First-principles data

Mo2C in P-31m, dilute Zr solute on Mo's site | DFT-r2SCAN (remark: with a chemical potential of -0.02 eV for the replaced atom) | heat of solution ΔH_sol from the pure element -1.06 eV